First-principles data

DFT-r2SCAN predicts that O_i in a-In-Zn-O (In:Zn = 1:1) (at a site where it rests at charge 0 as a peroxide ion, with O bonded to Zn at 2.04 Å, In at 2.19 Å, In at 2.21 Å, and O bonded to Zn at 2.16 Å, In at 2.23 Å) (remark: a learned potential made the glass; not checked against measurements, and a related check on crystals missed; a single hole may be bound too weakly; one site in one model; in a larger cell the conduction band may take its electrons) has a transition level below conduction band (-1/-2) of 0.36 eV and a transition level above valence band (-1/-2) of 0.52 eV. r2SCAN ΔSCF on HSE06 geometries predicts that a Si atom (bonded to 1 H at 1.55 Å, 1 O at 1.73 Å and 3 Si at 2.40 to 2.52 Å; bonded to the added H; 2.0 Å into the Si from the interface) at interstitial H (charge -1; 2.5 Å into the Si from the interface) in a stack of structural model 2 of SiO$_2$ on (001)-oriented Si (remark: atoms' shifts narrowly missed their lab check; one small model of the interface; the frozen core made Si's shifts 12% too large in test molecules) has a core-level Si 2p binding-energy shift (relative to the same atom without the defect) of -0.93 eV.